{"compound": "single MoS₂ sheet on a polar monolayer Ga₂S₃ substrate of the α-In₂Se₃ structure type", "system": "2×2 on √3×√3 cells, rotated by 30°, the polar layer strained to fit", "method": "r²SCAN+rVV10", "remark": "not checked against measurements", "biaxial strain of the α-In2Se3-type Ga2S3 layer [%]": 1.92, "magnitude of the electrostatic potential step across a lone α-In2Se3-type Ga2S3 layer on this lattice [V]": 1.538, "MoS₂ layer strain (biaxial) [%]": 0.00}